Within r²SCAN, full-Heusler Ru$_{2}$TiGe (+5.4% [110]/[001] shear strain) is found to have a ⟨d$_{NN}$⟩ of 2.547 angstrom, a smallest first-neighbour distance of titanium of 2.551 angstrom and a distance from Ti to its farthest first-shell neighbor of 2.679 angstrom.
magnesium monoxide (MgO) (under uniaxial strain of +2% in the [001] direction) was studied in GW (G0W0@HSE06), where its calculated direct gap E$_{g}$,dir equals 8.006 eV. As measured, unstrained MgO (NaCl type, Fm-3m) has a band gap of 8.0 eV.
Within GGA-PBEsol, RuLaSr (Cmcm) is found to have a minimum optical phonon frequency ω$_{min}$ at the Γ point (imaginary modes negative) of 39.99 1/cm.
magnesium boronitride (Mg$_{3}$BN$_{3}$) (P6$_{3}$/mmc) (-0.8% equibiaxial strain in (10-10)) was studied in GGA-PBEsol, where its calculated energy gap equals 1.21 eV.
Hf2Zr2CN3 (Pmmm) was studied in GGA-PBEsol (remark: without LO-TO splitting), where its highest phonon wavenumber at q = 0 (without LO–TO splitting) equals 606 1/cm.
Within GGA-PBEsol, In4N3As (Pm) (on the lattice of In4N3P) is found to have an electronic DOS in a window of about ±0.2 eV centered on the Fermi energy of 0.093 states/eV per atom.
Within DFT-LDA, Zr$_{3}$HfN (Pm-3m) is found to have a bulk modulus K of 156 GPa.
MoWHfTa (F-43m) was studied in PBEsol+DMFT, where its largest lasting magnetic moment of any d shell in the paramagnetic regime equals 0.155 Bohr magnetons, its largest instantaneous d-shell moment m$_{inst}$ equals 1.763 Bohr magnetons and its QP mass enhancement equals 1.047.